First-principles data

Calculations on trigonal manganese cobalt germanide (Mn2Co3Ge) (space group P-3m1) with r²SCAN yield a magnetic moment per atom of 1.50 μB per atom. Calculations on KMnZnSb2 (space group I-4m2) with r²SCAN yield a magnetic moment per atom of 0.80 μB per atom. Calculations on orthorhombic lithium titanium platinum arsenide (LiTi2Pt3As3) (space group Imm2) with r²SCAN yield a crystal density of 9.62 g/cc, an energy relative to competing phases of -29 meV atom⁻¹ and a cohesion energy of 4.96 eV per atom. With GGA-PBE, we obtain for triclinic calcium lutetium tin oxide (CaLu2SnO6) (space group P-1) a crystal density of 7.07 g/cc, an energy relative to competing phases of 1 meV atom⁻¹ and a cohesion energy of 6.10 eV per atom.